formula & space group & system & theory & remark & result & measured \\
\hline
intermetallic Ti4Ir2Au2Zn & I4/mmm & - & r2SCAN & - & G-modulus 62 GPa; Young's modulus 165 GPa & - \\
Na2ThOs4Si2P2 & P4/nmm & - & HSE06 & - & calculated bandgap 0.00 eV & - \\
niobium molybdenum telluride (Nb3Mo3Te8) & R3 & - & r2SCAN+rVV10 & - & heat of formation -0.36 eV/atom & - \\
silver rhenium telluride (AgReTe4) & P2_1/c & (001)-oriented surface & r2SCAN+rVV10 & - & WF 4.67 eV & - \\
cobalt vanadium oxide (Co2V2O7) & P2_1/c & - & r2SCAN+U & - & net magnetization 0.00 μB per atom & - \\
potassium zinc hydride (K2Zn3H8) & Pc & - & DD-r2SCANH with spin-orbit coupling & - & smallest vertical gap relative to the band gap E_g, both from DD-r2SCANH 0.03 eV & - \\
RbCdAs & P63/mmc & - & r2SCAN & - & calculated bandgap 0.15 eV & - \\
intermetallic BaPt2Zn2 & I4/mmm & - & r2SCAN & - & crystallographic density D_x 10.46 g/cm^3; E_coh 3.97 eV/atom; density of states at the Fermi level 0.339 per eV per atom & - \\
RbBaTa2Nb3O9 & P4mm & - & r2SCAN & - & heat of formation -2.73 eV/atom & - \\
intermetallic NdCo2Al & R-3m & - & r2SCAN & 4f moments left out & net magnetization 0.00 μB per atom & - \\
BaRh2P4 & Fddd & (111) surface & r2SCAN & - & WF 3.16 eV & - \\
intermetallic Hf2Ni2Sn & P4_2/mnm & - & PBEsol & - & bulk elastic modulus 156 GPa & - \\
strontium lanthanum copper nitride (SrLa3Cu2N4) & Amm2 & - & r2SCAN & - & surface energy for the energetically favored orientation and termination 0.66 J/m2; work function of the most stable termination of the lowest-energy surface 1.79 eV & - \\
KSc5S6 & P-3m1 & - & r2SCAN & - & net magnetization 0.00 μB per atom & - \\
strontium calcium aluminum carbide (SrCa2Al6C6) & P-31m & - & r2SCAN & - & crystallographic density D_x 3.32 g/cm^3; decomposition energy (negative if stable) 11 meV atom⁻¹; E_coh 5.18 eV/atom & - \\
GeWO4 & P2_13 & - & r2SCAN & - & net magnetization 0.00 μB per atom & - \\
MgF2 & I41/amd & - & r2SCAN+rVV10 & - & crystallographic density D_x 2.91 g/cm^3; decomposition energy (negative if stable) 49 meV atom⁻¹; E_coh 5.02 eV/atom & MgF2 (P42/mnm): cohesive energy 5.08 eV per atom; MgF2 (sellaite, P42/mnm): density 3.148 g/cm³ (artificial material) \\
strontium titanium vanadium oxide (SrTiV2O8) & C2/m & - & r2SCAN & - & net magnetization 0.00 μB per atom & - \\
scandium zirconium sulfide (Sc2Zr5S13) & P-1 & - & r2SCAN+rVV10 & - & net magnetization 0.00 μB per atom & - \\
rubidium thorium iridium germanide (RbThIr3Ge3) & P4/nmm & - & r2SCAN+rVV10 & - & calculated bandgap 0.00 eV & - \\
niobium oxide (NbO2) & P2_1/c & - & r2SCAN & - & G-modulus 87 GPa; Young's modulus 232 GPa & NbO2 (tetragonal, I41/a): shear modulus 97.19 GPa (296 K, Hill average from single-crystal constants, ultrasonic pulse) \\
SrOsSi2 & Cmcm & interstitial He & r2SCAN & - & change in total cell magnetisation on addition of one helium atom 0.00 μ_B & - \\
scandium titanium nitride (ScTi8N11) & C2/m & - & r2SCAN & - & heat of formation -1.73 eV/atom & - \\
Li6Mo2Te3Se4 & P312 & - & r2SCAN+rVV10 & - & crystallographic density D_x 4.90 g/cm^3; decomposition energy (negative if stable) 72 meV atom⁻¹; E_coh 3.62 eV/atom & - \\
thorium zirconium oxide (Th7Zr3O20) & P-1 & - & r2SCAN & - & G-modulus 71 GPa; Young's modulus 187 GPa & - \\
TiO2(B) & C2/m & (001) surface & r2SCAN+rVV10 & - & γ_surf 0.79 J/m2 & TiO2 (rutile, P42/mnm): mean surface energy 2.2 J/m² (calorimetry) \\
gadolinium lutetium oxide (Gd5Lu3O12) & R-3 & - & r2SCAN & - & G-modulus 64 GPa; Young's modulus 167 GPa & - \\
calcium zirconium oxide (CaZr2O4) & Cmcm & - & r2SCAN & - & G-modulus 72 GPa; Young's modulus 189 GPa & - \\
tungsten germanide (W2Ge) & P4/nmm & - & r2SCAN & - & crystallographic density D_x 15.78 g/cm^3; decomposition energy (negative if stable) 74 meV atom⁻¹; E_coh 6.53 eV/atom; density of states at the Fermi level 0.20 per eV per atom & - \\
strontium ruthenium oxide (Sr6Ru5O18) & R-3 & - & r2SCAN & - & calculated bandgap 0.00 eV & - \\
Sc18Co8Ga4GeSi & P4/mmm & - & r2SCAN & - & heat of formation -0.43 eV/atom & - \\
SeO2 & Ama2 & - & r2SCAN & - & G-modulus 13 GPa; Young's modulus 33 GPa & - \\